Compound & Space group & System & Theory & Remark & Result \\
\hline
Mg2SnSiAs4 & I-4 & Al on Sn's site, in the growth that favours it most & r2SCAN+rVV10 with HSE06 band edges & - & formation energy (charge +1, Fermi level at VBM) 1.46 eV; formation energy (charge 0, Fermi level at VBM) 1.22 eV; formation energy (charge -1, Fermi level at VBM) 1.26 eV \\
α-Ga4GeO8 & - & hydrogen interstitial defect & DD-RSH-CAM & - & E(+/-) - E_VBM 5.30 eV; E_CBM - E(+/-) 0.65 eV \\
rhombohedral YCo3 & R-3m, no. 166 & (0001) surface, outermost layer Y, subsurface 3 Co & DFT (r2SCAN) & - & E_vac − EF 2.46 eV \\
sulphotsumoite (Bi3Te2S) & - & neutral vacancy on the tellurium sublattice, Te-rich growth conditions, 2c site at fractional coordinates (0, 0, 0.35) & r2SCAN+rVV10 & - & formation energy of the unrelaxed defect 1.98 eV; change in net magnetic moment 0.0 μ_B \\
tetragonal Zn2GaPN4 & I-4, no. 82 & magnesium replacing gallium, in equilibrium with the host's decomposition products & r2SCAN with HSE06 band edges & further charges may be stable & formation energy (charge 0, Fermi level at VBM) 2.47 eV; formation energy (charge -1, Fermi level at VBM) 2.90 eV \\
Ta4Rh5Sb5 & I-4 & (110) surface, ending in half a plane of Sb over Rh, from the bulk band edges & DFT (r2SCAN) & - & valence band maximum below the vacuum level 4.81 eV \\
triclinic K3AlP2 & P-1, no. 2 & aluminum on the phosphorus site, 2i site at (0.5, 0.83, 0.32), under the growth conditions most favorable for the defect & r2SCAN+rVV10 with HSE06 band edges & - & formation energy (charge +1, Fermi level at VBM) 1.71 eV; formation energy (charge 0, Fermi level at VBM) 1.79 eV; formation energy (charge -1, Fermi level at VBM) 2.60 eV; formation energy (charge -2, Fermi level at VBM) 4.38 eV \\
orthorhombic Zn2SnSiN4 & Pmn21, no. 31 & zinc on the tin site & r2SCAN with HSE06 band edges & further charges may be stable & E(-/2-) - E_VBM 1.03 eV; E_CBM - E(-/2-) 1.52 eV \\
kesterite-type CZTSe & - & - & r2SCAN with HSE06 band edges & - & p-type Fermi-level pinning energy relative to the valence band maximum 0.12 eV; EC − EF at the n-type dopability limit 0.17 eV \\
YPdSn & Pnma & neutral Y vacancy, Y-rich & DFT (r2SCAN) & - & formation energy of the unrelaxed defect 3.70 eV; change in net magnetic moment 0.0 μ_B \\
monoclinic MgHf5N6 & C2/m, no. 12 & (10-1) surface, outermost layer MgHf5N6, subsurface MgHf5N6 & DFT (r2SCAN) & - & surface energy σ 1.64 J m⁻² \\
tetragonal Mn3Co & I4/mmm, no. 139 & (101) surface, outermost layer a half layer of Mn, subsurface Mn, Mn and Co & DFT (r2SCAN) & - & average surface stress (fxx + fyy)/2 (positive in tension) 1.2 N/m \\